DFT results

Cu₂SnSeS₂ [C2/m, monoclinic] was studied in r2SCAN meta-GGA (remark: doubtful: it relaxed to a cell whose proportions differ from the given one's by over 8%), where its volume equals 21.7 Å³ per atom. Within DFT (PBEsol), GaAlAgLiS₄ [I4̄, tetragonal] is found to have a volume of 20.2 Å³ per atom. RbMgAgTe2 [I-4m2] was studied in PET-MAD-S 1.6 (machine-learned potential), where its volume equals 32.0 Å³ per atom. Within DFT-LDA, CuNiCo [P3m1, trigonal] (at 4 GPa) is found to have a volume of 10.2 Å³ per atom. Zn₂CoY₃ [P4/mmm, tetragonal] was studied in r2SCAN meta-GGA, where its volume equals 21.6 Å³ per atom. ZrNbC2 [P-6m2] (at 5 GPa) was studied in DFT-LDA, where its volume equals 11.3 Å³ per atom. Within EAM (force field), Ni₂Pt₂CoFe [P6̄m2, hexagonal] (at 4 GPa) is found to have a volume of 11.6 Å³ per atom. In₂YAgI₆ [R3, rhombohedral] was studied in HSE06 hybrid DFT, where its volume equals 43.5 Å³ per atom.